Calculations on a short-circuited Ru(0001)/HfO$_{2}$(111)/Ru(0001) capacitor with a polar Pca2_1 film (6 cation planes thick, hcp Ru strained to fit the film, abrupt single-domain model, polarization counted from cubic fluorite, with 1/2 O added for each outermost cation at its top interface, polarized toward the top interface, at the interface that the polarization points toward) with r²SCAN+rVV10 (remark: not checked against measurements) yield an areal density of contacts from the film's O to the electrode's Ru of 15.6 per nm², a shortest length of contacts from the film's O to the electrode's Ru of 1.95 Å, a mean length of contacts from the film's O to the electrode's Ru of 2.14 Å, an areal density of contacts from the film's Hf to the electrode's Ru of 29.0 per nm², a shortest length of contacts from the film's Hf to the electrode's Ru of 3.00 Å and a mean length of contacts from the film's Hf to the electrode's Ru of 3.52 Å.